Calculated properties

Tl2ClBr (P4mm) by rSCAN => calculated Eg (direct) 2.382 eV